{"formula": "VTi₂HfO₈", "sg": "Immm, No. 71", "case": "(001) slab, 9.9 Å slab", "xc": "DFT (PBEsol)", "density of states within about 0.2 eV of the Fermi energy [states/eV per atom]": 0.275, "spin polarization near the Fermi level [%]": 98.22, "maximum atom-resolved spin moment [μ_B]": 0.660}
{"formula": "Ga₃PdIr₂", "sg": "P4/mmm, No. 123", "case": "(101) slab, 5.6 Å slab", "xc": "r2SCAN meta-GGA", "density of states within about 0.2 eV of the Fermi energy [states/eV per atom]": 0.412}
{"formula": "Ag₂Pd₅La", "sg": "I4/mmm, No. 139", "case": "(100) slab, 8.3 Å slab", "xc": "AM05", "remark": "doubtful", "density of states within about 0.2 eV of the Fermi energy [states/eV per atom]": 0.289}
{"formula": "Co₃Hf₂Sc₂", "sg": "R-3m, No. 166", "xc": "WC", "density of states within about 0.2 eV of the Fermi energy [states/eV per atom]": 0.573}
{"formula": "NaO₃", "sg": "Imm2, No. 44", "case": "(010) slab, 16.2 Å slab", "xc": "rev-vdW-DF2", "density of states within about 0.2 eV of the Fermi energy [states/eV per atom]": 0.350}
{"formula": "Ti2SnN", "sg": "R3m", "xc": "HSE06 hybrid DFT", "density of states within about 0.2 eV of the Fermi energy [states/eV per atom]": 0.441, "average Fermi velocity [10⁵ m/s]": 4.896}
{"formula": "Cd₂Sm", "case": "thin (10-10)-oriented layer, about 9 Å thick, with silver in place of the outermost cadmium", "xc": "DFT (PBEsol)", "density of states within about 0.2 eV of the Fermi energy [states/eV per atom]": 3.530, "spin polarization near the Fermi level [%]": 83.87, "maximum atom-resolved spin moment [μ_B]": 5.640}
{"formula": "NiZrSi", "sg": "I4/mmm, No. 139", "case": "(001) slab, 12.9 Å slab", "xc": "optB86b-vdW", "density of states within about 0.2 eV of the Fermi energy [states/eV per atom]": 0.625}
{"formula": "GaZn₂Ti₃", "sg": "Cmmm, No. 65", "xc": "DFT-LDA", "density of states within about 0.2 eV of the Fermi energy [states/eV per atom]": 0.936}
{"formula": "LaNiCu2", "sg": "P-1", "xc": "HSE12s", "density of states within about 0.2 eV of the Fermi energy [states/eV per atom]": 0.399}
{"formula": "Ga₃NiMg₂", "sg": "Cmcm, No. 63", "case": "(010) slab, 4.2 Å slab", "xc": "HSE12", "remark": "doubtful", "density of states within about 0.2 eV of the Fermi energy [states/eV per atom]": 0.372}
{"formula": "CuGaGe", "sg": "F-43m", "xc": "r2SCAN meta-GGA", "density of states within about 0.2 eV of the Fermi energy [states/eV per atom]": 0.302, "average Fermi velocity [10⁵ m/s]": 11.32}